Hf on Y's site next to a vacancy of Y in cubic Y2O3 (space group Ia-3) (charge -1, spin 1/2, on the Y site with 6 O at a mean 2.28 Å and the Y site with 6 O at a mean 2.28 Å, about C1 symmetry, nucleus: Y with 6 O at 2.23 to 2.32 Å, 2.3 Å from the atom with the most spin) was studied in PBEsol on HSE06 geometries (remark: this charge is never the stable one), where its Voronoi spin population of the atom equals -0.007 electrons.

O-vacancy defect near the interface between GeO<sub>2</sub> and Ge(110) (0.3 Å deep in the a-GeO<sub>2</sub> layer measured from interface 1, bonded to 2 Ge) was studied in HSE06 (remark: one site in one model; shallow levels aren't counted), where its stable charge state throughout the Ge band gap equals 0.00 e.

Within r2SCAN, an O atom (bonded to 2 In and 1 Ga; 2.96 Å from the defect) at an O vacancy with one H 2.5 Å away (charge -1; as H on metal; the missing O was bonded to 2 In, 1 Ga and 1 Zn; the metals nearest to the vacant site are In at 1.6 Å, Ga at 1.7 Å, Zn at 2.3 Å, In at 2.6 Å and In at 3.5 Å) in non-crystalline In–Ga–Zn oxide with [In]:[Ga]:[Zn] = 2:3:1 (remark: not checked against measurements; a learned potential made the glass; metals trap two of the electrons, and in HSE06 such forms are almost never as stable as charge +1; without the cell's charged background, about 0.2 eV higher per unit of positive charge; with the core hole its sign may differ) is found to have an initial-state O 1s binding energy relative to the average for oxygen in the defect-free film of -0.16 eV and an O 1s binding energy shift in the initial-state approximation, relative to the same atom without the defect of -0.10 eV.

a free-standing (101)-cut membrane of rutile-structured GeO<sub>2</sub> (P42/mnm) comprising 6 cationic layers (2×1 cell, on both faces each of 1 O replaced by 2 Cl, 46 Å² cell) was studied in r²SCAN+rVV10 (remark: not checked against measurements), where its cation layer 1–2 spacing change vs. bulk (layer 1 on the higher-E<sub>vac</sub> side) equals 0.5 %, its cation layer 2–3 spacing change vs. bulk (layer 1 on the higher-E<sub>vac</sub> side) equals 0.1 %, its cation layer 3–4 spacing change vs. bulk (layer 1 on the higher-E<sub>vac</sub> side) equals 0.0 %, its cation layer 4–5 spacing change vs. bulk (layer 1 on the higher-E<sub>vac</sub> side) equals 0.3 % and its cation layer 5–6 spacing change vs. bulk (layer 1 on the higher-E<sub>vac</sub> side) equals -0.8 %.